Computed values

Crystal, Space group, Theory, Result, experiment
Ca6EuO(PO4)4, R-3m, r²SCAN, magnetization 0.23 T, -
CsBa2Ti2F11, I-4m2, r2SCAN+U, magnetization 0.082 T, -
MgNbIrCu, F-43m, r²SCAN, magnetization 0.032 T; electron spin polarisation at ε_F 8 %, -
Nb2MnSi3, P63/mmc, r²SCAN, magnetization 0.16 T; electron spin polarisation at ε_F -15 %, -
Y7Ni2Zn, P4/mbm, r²SCAN, magnetization 0.033 T; electron spin polarisation at ε_F 10 %, -
Ti2FeRu2Rh3B2, Pbam, r²SCAN, magnetization 0.42 T; electron spin polarisation at ε_F 33 %, "Ti2FeRu2Rh3B2 (P4/mbm): saturation moment per atom 0.22 μB (5 K, at 7 T)"
Ti2TaSb, P4/mmm, r²SCAN, magnetization 0.047 T; electron spin polarisation at ε_F 24 %, -
Ba12Cu5In, Immm, r²SCAN, magnetization 0.008 T; electron spin polarisation at ε_F -6 %, -
CoNi6Cu2, P-6m2, r²SCAN, magnetization 0.70 T; electron spin polarisation at ε_F -67 %, -
Rh2FeAl, P4/mmm, r²SCAN, magnetization 0.98 T; electron spin polarisation at ε_F -43 %, -
Eu2Ir2O7, Fd-3m, r²SCAN, magnetization 1.10 T; electron spin polarisation at ε_F 78 %, -
CsTl2U3Se8, Cm, r2SCAN+rVV10, magnetization 0.12 T; electron spin polarisation at ε_F 100 %, -
Rb3Pb2MnF9, P-3m1, r2SCAN+U, magnetization 0.20 T, -
Am2OI3, C2/m, r2SCAN+rVV10, magnetization 0.79 T; electron spin polarisation at ε_F 100 %, -
Hf3Zr3CoGa2, P-62m, r²SCAN, magnetization 0.066 T; electron spin polarisation at ε_F -11 %, -
CsPu3F9, Amm2, r²SCAN, magnetization 0.65 T, -
NaMnP2O7, P21, r2SCAN+U, magnetization 0.35 T, -
SrCa7Mn5Ti3O22, P1, r2SCAN+U, magnetization 0.078 T, -
CoU2O6, P321, r2SCAN+U, magnetization 0.096 T, -
InTi2F8, Immm, r2SCAN+U, magnetization 0.063 T; electron spin polarisation at ε_F 100 %, -
Na3Mn3CrSe8, R-3m, r²SCAN, magnetization 0.49 T; electron spin polarisation at ε_F 100 %, -
C18H30CoN8O10, P-1, r2SCAN+rVV10, magnetization 0.060 T, -
Cu2P3O9, C2/m, r2SCAN+U, magnetization 0.069 T; electron spin polarisation at ε_F -100 %, -
Sr3IrN3, P6_3/m, r²SCAN, magnetization 0.080 T; electron spin polarisation at ε_F -66 %, -
Sc2NiGeSi, C2/m, r²SCAN, magnetization 0.084 T; electron spin polarisation at ε_F 31 %, -
FeRh12Pt3, P4/mmm, r²SCAN, magnetization 0.17 T; electron spin polarisation at ε_F 1 %, -
WCrMnGa, F-43m, r²SCAN, magnetization 0.45 T; electron spin polarisation at ε_F -99 %, -
Ni5Rh3, I-4m2, r²SCAN, magnetization 0.91 T; electron spin polarisation at ε_F -55 %, -
Ag2Cr3NbS8, C2, r²SCAN, magnetization 0.39 T, -
ScZrCoZn, F-43m, r²SCAN, magnetization 0.099 T; electron spin polarisation at ε_F 4 %, -
Na3U2VSe6, C2/m, r²SCAN, magnetization 0.31 T, -
C10H18CoN2O8, P2_1/c, r2SCAN+rVV10, magnetization 0.10 T, -